Calculated properties

DD-RSH-CAM gives a substitutional Nb impurity at the Al site in Al4Sb3As in No. 215 (alloy with an ordered atomic arrangement) a nearest-neighbor Nb-As distance (charge state +1) of 2.55 Å, an off-center distance of the Nb dopant, charge state +1 of 0.13 Å, a nearest-neighbor Nb-As distance (charge state 0) of 2.58 Å, an off-center distance of the Nb dopant, charge state 0 of 0.12 Å, a nearest-neighbor Nb-As distance (charge state -1) of 2.57 Å and an off-center distance of the Nb dopant, charge state -1 of 0.40 Å.